Computed values

r²SCAN predicts that Li substituting for Al in InAlP₂ (No. 115) (remark: this charge state isn't settled) has a Li–P nearest-neighbour bond length for charge +2 of 2.58 Å, a Li displacement from the ideal lattice site, charge state +2 of 2.66 Å, a Li–P nearest-neighbour bond length for charge -1 of 2.40 Å, a Li displacement from the ideal lattice site, charge state -1 of 0.07 Å, a Li–P nearest-neighbour bond length for charge -2 of 2.41 Å and a Li displacement from the ideal lattice site, charge state -2 of 0.01 Å.